Within LDA, oxygen-deficient ferroelectric o-phase HfO₂ (Pca2_1), uncompensated, O-site vacancy fraction 1.56% ((111) film at +2% biaxial strain, Hf32O63 cell, uniform polarization reversal through the tetragonal structure) (remark: not checked against measurements) is found to have a switching barrier of 64.0 meV per formula unit, an energy of the reversed state relative to the start, with the dopants left in place of 2.0 meV per formula unit and a spontaneous polarization (half the charge switched along c) of 52.9 μC/cm².